Computed values

## triclinic As15 Hg8 Pd1 in P1, triclinic
r2SCAN+rVV10 results
bulk modulus: 26 GPa